Simulation summary

formula, system, functional, remark, nuclear quadrupole coupling constant C_Q of ⁷¹Ga [MHz]
low-density amorphous InGaZnO4 (5.24 g/cm³), "Ga atom (bonded to 4 O; 3.48 Å from the defect) at interstitial H (charge +1; as a hydroxyl; nearest metals Ga at 2.4 Å, Ga at 2.5 Å, Ga at 2.5 Å, Ga at 2.6 Å and Zn at 2.8 Å)", LAK on r²SCAN geometries, "such values missed their lab check; a learned potential made the glass; the sign means little, as η is near 1", -19.4